Within PET-OMat-S (machine-learned potential), Hf2Zr5CN6 (space group Cm) is found to have a bulk elastic modulus of 236 GPa.

Hf2N2O (space group I4/mmm) was studied in PET-OMat-S+D3(BJ) (machine-learned potential), where its bulk elastic modulus equals 165 GPa.

Within r²SCAN, ordered Ta0.5Nb0.5P (space group P-6m2) is found to have a bulk elastic modulus of 201 GPa.

ordered AlP0.75As0.25 (space group Amm2) (on the lattice of Ga4P3As) was studied in MACE-MPA-0+D3(BJ) (machine-learned potential), where its bulk elastic modulus equals 97 GPa.